| crystal | symmetry | case | method | ionization energy [eV] |
|---|---|---|---|---|
| ordered Hg₀.₂₅Zn₀.₇₅S (112̄0) surface | P3m1 | 7.7 Å slab | HSE06 | 6.66 |